DFT results

spinel zinc gallium oxide
functional: vdW-DF3-opt2
lattice constant a: 8.392 Å
expt.: a = 8.328 Å (spinel)